[r2SCAN] γ''-NbNi3, under uniaxial strain of +1% in the [110] direction: length of lattice vector a = 3.621 angstrom, c = 7.382 angstrom, density ρ = 9.228 g/cm³, mean nearest-neighbour (NN) spacing = 2.546 angstrom, minimum distance from Ni to its nearest neighbors = 2.546 angstrom, longest Ni–X distance (X = first-shell neighbor) = 2.585 angstrom; vs observed: unstrained NbNi3 (γ'' (body-centred tetragonal), I4/mmm): a = 3.624, c = 7.406 Å
[PET-OMAD-S (machine-learned potential)] hexagonal KIrO2 (No. 194): atomic volume = 12.7 Å³/atom
[LDA] alpha-Bi2SeO5, biaxially strained by +0.8% in the (100) plane: calculated smallest direct gap = 2.830 eV
[r²SCAN+rVV10] rhombohedral WSTe (No. 160), biaxially strained by +2% in the (0001) plane: atomic volume = 22.4 Å³/atom
[LDA] rhombohedral La2RuLi3 (No. 166): density of states N(E) averaged over approximately EF ± 0.2 eV = 0.695 states/eV per atom
[mBEEF] C2F4S2 (P21/c): calculated smallest direct gap = 3.660 eV
[PBEsol] tetragonal HfSn2 (No. 140): calculated E_gap = 0.00 eV
[MS-PBEl] Cd2Sn2S3Se (R3m), on the lattice of Pb2Sn2S3Se: calculated smallest direct gap = 0.721 eV